Simulation summary

Task: estimate the r²SCAN result for TaNb2 [Cmcm].
Answer: density 11.26 g/cm³, mean distance to the nearest neighbour 2.840 Å, lattice constant a 3.308 Å, lattice constant b 13.96 Å, lattice constant c 4.685 Å and mean distance from the Ta site to its 14 nearest neighbours 3.051 Å

Task: estimate the PBEsol result for InAl₂P₂As [#119].
Answer: transverse speed of sound in a polycrystal 3.233 km/s and elastic Debye temperature 378.3 K